{"compound": "Ba3(P2S6)S", "space_group": "P63", "method": "r2SCAN+rVV10", "magnetization M [μ_B/atom]": 0.00}
{"compound": "silicon diselenide", "space_group": "Pna21", "system": "Al on the Si site (Al_Si)", "method": "the study of a defect (r2SCAN, against HSE06's band edges, with one trapped carrier's self-interaction removed)", "ΔEf of the defect at midgap under optimal growth conditions for its formation [eV]": -0.13}
{"compound": "FeNi2", "space_group": "Immm", "system": "(101) surface plane, slab: large", "method": "RPBE", "oxygen adsorption energy calculated with the RPBE functional [eV]": 0.04}
{"compound": "Cs2SiP2", "space_group": "Ibam", "method": "HSE06 hybrid DFT", "calculated VBM–CBM gap [eV]": 2.01}